TaRu$_{3}$ (space group Pnma, #62) by r2SCAN => 5d-projected electron count per Ta site in the occupied bands 3.8, occupied Ta 5d band center relative to the Fermi level -3.04 eV, 4d-projected electron count per Ru site in the occupied bands 7.2, occupied Ru 4d band center relative to the Fermi level -2.96 eV
SrAl$_{2}$As$_{2}$O$_{7}$ (space group R32, #155) by r2SCAN => 3p-projected electron count per Al site in the occupied bands 0.7, Al 3p-band center vs. VBM (occupied states) -3.57 eV, 4s-projected electron count per As site in the occupied bands 1.3, As 4s-band center vs. VBM (occupied states) -6.56 eV, 4p-projected electron count per As site in the occupied bands 1.7, As 4p-band center vs. VBM (occupied states) -3.55 eV
C7H6BrNO (space group P212121) by r2SCAN+rVV10 => 2p-projected electron count per N site in the occupied bands 3.2, N 2p-band center vs. VBM (occupied states) -4.50 eV, 4p-projected electron count per Br site in the occupied bands 5.0, Br 4p-band center vs. VBM (occupied states) -2.64 eV
YMgInSe$_{3}$ (space group Cmcm, #63) by r2SCAN+rVV10 => 4d-projected electron count per Y site in the occupied bands 1.8, 5s-projected electron count per In site in the occupied bands 1.9, In 5s-band center vs. VBM (occupied states) -3.04 eV, 5p-projected electron count per In site in the occupied bands 0.9, 4p-projected electron count per Se site in the occupied bands 4.9, Se 4p-band center vs. VBM (occupied states) -2.32 eV
EuNiGe$_{2}$ (space group Cmcm, #63) by r2SCAN => 5d-projected electron count per Eu site in the occupied bands 1.9, occupied Eu 5d band center relative to the Fermi level -3.32 eV, 4f-projected electron count per Eu site in the occupied bands 6.8, occupied Eu 4f band center relative to the Fermi level -0.40 eV, 3d-projected electron count per Ni site in the occupied bands 8.9, occupied Ni 3d band center relative to the Fermi level -2.19 eV
Nb$_{3}$MnRu$_{4}$ (space group Pmmm, #47) by r2SCAN => 4d-projected electron count per Nb site in the occupied bands 4.0, occupied Nb 4d band center relative to the Fermi level -3.60 eV, 3d-projected electron count per Mn site in the occupied bands 5.5, occupied Mn 3d band center relative to the Fermi level -3.11 eV, 4d-projected electron count per Ru site in the occupied bands 7.3, occupied Ru 4d band center relative to the Fermi level -3.32 eV
Zr$_{2}$NiCu$_{3}$Si$_{4}$ (space group P$\bar{4}$m2, #115) by r2SCAN => 3p-projected electron count per Si site in the occupied bands 3.2, occupied Si 3p band center relative to the Fermi level -4.38 eV
CaIn(BO3)2 (space group R-3) by r2SCAN => 2p-projected electron count per O site in the occupied bands 4.9, occupied O 2p band center relative to the Fermi level -2.60 eV
Y3ZrBi5 (space group P63/mcm) by r2SCAN+rVV10 => 4d-projected electron count per Y site in the occupied bands 2.0, 4d-projected electron count per Zr site in the occupied bands 3.1, occupied Zr 4d band center relative to the Fermi level -2.12 eV, 6s-projected electron count per Bi site in the occupied bands 1.7, occupied Bi 6s band center relative to the Fermi level -11.09 eV, 6p-projected electron count per Bi site in the occupied bands 3.6
ScCu$_{2}$Ga$_{3}$ (space group Immm, #71) by r2SCAN => 4p-projected electron count per Ga site in the occupied bands 2.4, occupied Ga 4p band center relative to the Fermi level -3.54 eV
Cs2Rb4Au2O (space group I4/mmm) by r2SCAN => 5p-projected electron count per Cs site in the occupied bands 5.9, occupied Cs 5p band center relative to the Fermi level -10.67 eV, 4p-projected electron count per Rb site in the occupied bands 5.9, occupied Rb 4p band center relative to the Fermi level -13.32 eV, 5d-projected electron count per Au site in the occupied bands 9.9, occupied Au 5d band center relative to the Fermi level -3.98 eV
NaMg$_{4}$As$_{3}$ (space group R$\bar{3}$m, #166) by r2SCAN => 4s-projected electron count per As site in the occupied bands 1.8, As 4s-band center vs. VBM (occupied states) -10.00 eV, 4p-projected electron count per As site in the occupied bands 5.0, As 4p-band center vs. VBM (occupied states) -1.83 eV
Y3Ag4Sn4 (space group Immm) by r2SCAN => 4d-projected electron count per Y site in the occupied bands 2.1, occupied Y 4d band center relative to the Fermi level -2.20 eV, 4d-projected electron count per Ag site in the occupied bands 9.8, occupied Ag 4d band center relative to the Fermi level -5.37 eV, 5s-projected electron count per Sn site in the occupied bands 1.4, occupied Sn 5s band center relative to the Fermi level -7.90 eV
Hf2NbN3 (space group C2/m) by r2SCAN => 5d-projected electron count per Hf site in the occupied bands 2.3, occupied Hf 5d band center relative to the Fermi level -5.18 eV, 4d-projected electron count per Nb site in the occupied bands 3.7, occupied Nb 4d band center relative to the Fermi level -3.71 eV, 2p-projected electron count per N site in the occupied bands 4.1, occupied N 2p band center relative to the Fermi level -5.99 eV
α-molybdenum digermanide by r2SCAN => 4d-projected electron count per Mo site in the occupied bands 5.5, occupied Mo 4d band center relative to the Fermi level -2.46 eV, 4s-projected electron count per Ge site in the occupied bands 1.3, occupied Ge 4s band center relative to the Fermi level -8.95 eV, 4p-projected electron count per Ge site in the occupied bands 2.6, occupied Ge 4p band center relative to the Fermi level -3.92 eV
Y$_{3}$MoB$_{7}$ (space group Cmcm, #63) by r2SCAN => 4d-projected electron count per Y site in the occupied bands 2.0, occupied Y 4d band center relative to the Fermi level -2.94 eV, 4d-projected electron count per Mo site in the occupied bands 4.9, occupied Mo 4d band center relative to the Fermi level -3.22 eV, 2p-projected electron count per B site in the occupied bands 2.4, occupied B 2p band center relative to the Fermi level -3.61 eV